Simulation summary

compound  case  theory  remark  result
gas-phase ion-pair formation e⁻ + Nb(NtBu)Br3 → NbBr3⁻ + NtBu⁺ (rearranged) + e⁻  -  B2GP-PLYP-D3(BJ)//ωB97X-D3(BJ)  not checked against measurements; the double hybrid and the other functionals disagree  thermochemical threshold energy at 0 K 10.00 eV
a-InGaZnO₄  Zn atom (bonded to 4 O; 4.00 Å from the defect) at interstitial H (charge +1; as a hydroxyl; nearest metals Ga at 2.4 Å, In at 2.5 Å, In at 2.7 Å, In at 2.9 Å and In at 3.0 Å)  r2SCAN meta-GGA  not checked against measurements; a learned potential made the glass; without the cell's charged background, about 0.2 eV higher per unit of positive charge; with the core hole its sign may differ  initial-state Zn 1s binding-energy shift (relative to its element's mean in the defect-free film) 0.15 eV; initial-state Zn 1s binding-energy shift (relative to the same atom without the defect) 0.23 eV
cleavage of the Sc–O bond by aqueous HF₂⁻ in the Sc(OH)F(H₂O)-OSc(OH)₂(H₂O) cluster model of Sc₂O₃  1 M etchant, 3 more waters treated explicitly, bond from the metal to the incoming group forms first  r2SCAN-D4/SMD//B3LYP-D4  this method missed its lab check; includes the metal's uptake of water; the metal may hold too few waters; forms with a further bridge, which can be much lower, were left out  Gibbs energy of the product complex relative to the separated reactants (25 °C) -109.6 kJ/mol
model 2 of SiO₂ on polar 4H-SiC surfaces  added F atom (bonded to 1 Si at 1.59 Å; 0.7 Å into the amorphous SiO2 from the interface at the Si face (0001) of 4H-SiC) at a Si dangling bond (backed by three C) with added F (charge 0; 0.1 Å into the 4H-SiC from the interface at the Si face (0001) of 4H-SiC) in a stack  PBEsol ΔSCF on HSE06 geometries  atoms' shifts narrowly missed their lab check; one small model of the interface  core-level F 1s binding energy (from the valence band maximum of 4H-SiC, calibrated to one measured line) 684.71 eV